Calculated properties

monoclinic hafnium dioxide (P2₁/c, No. 14), W_{Hf}-Lu_{Hf}, charge 0, spin 1/2, about C1 symmetry, nucleus: W with 7 O at 1.92 to 2.22 Å, part of the defect and with the most spin
functional: PBEsol on HSE06 geometries
remark: transition-metal guests' couplings missed their lab check; much of the isotropic part may be the PAW potential's error; the PAW potential made test molecules' isotropic parts too large; the orbital term is left out, and may be large; the isotropic part lacks core polarization
¹⁸³W isotropic hyperfine coupling constant: -111 MHz